Simulation summary

| Compound | Symmetry | Theory | Result |
|---|---|---|---|
| Ga₆PAs₅ | Cm, #8 | r2SCAN | average bond length from Ga to its 4 closest atoms 2.438 Å |
| Ga₃InSr₂S₈ | P222, #16 | HSE06 | average bond length from Ga to its 4 closest atoms 2.295 Å |
| GaAl₃Sb₂As₂ | Amm2, #38 | HSE06 | average bond length from Ga to its 4 closest atoms 2.585 Å |
| Al₂Ga₃BAs₆ | Cm, #8 | HSE06 | average bond length from Ga to its 4 closest atoms 2.443 Å |
| InGa3Al2P3Sb2As | P1 | r2SCAN | average bond length from Ga to its 4 closest atoms 2.488 Å |
| GaAl₂InP₃As | Pm, #6 | HSE06 | average bond length from Ga to its 4 closest atoms 2.422 Å; average bond length from Al to its 4 closest atoms 2.398 Å |
| GaIn₃TeSe₂S | P2/m, #10 | HSE06+D3 | average bond length from Ga to its 4 closest atoms 2.498 Å; average bond length from In to its 4 closest atoms 2.689 Å |
| Al₂Ga₃InTe₆ | Cm, #8 | HSE06+D3 | average bond length from Ga to its 4 closest atoms 2.647 Å; average bond length from In to its 4 closest atoms 2.786 Å |
| Ga₅InSe₅S | Cm, #8 | r2SCAN+D3(BJ) | average bond length from Ga to its 4 closest atoms 2.456 Å |
| GaInTeS | Pm, #6 | r2SCAN+D3(BJ) | average bond length from Ga to its 4 closest atoms 2.535 Å; average bond length from In to its 4 closest atoms 2.671 Å |
| Al4InGa3N8 | Cm | r2SCAN | average bond length from Ga to its 4 closest atoms 1.950 Å; average bond length from In to its 4 closest atoms 2.093 Å |
| In3GaAs4 | Amm2 | HSE06 | average bond length from Ga to its 4 closest atoms 2.515 Å |
| Al₄GaInAs₆ | Cm, #8 | r2SCAN | average bond length from Ga to its 4 closest atoms 2.472 Å |
| GaAlIn₂O₆ | Cm, #8 | r2SCAN+D3(BJ) | average bond length from Ga to its 4 closest atoms 1.867 Å; average bond length from Al to its 4 closest atoms 1.795 Å |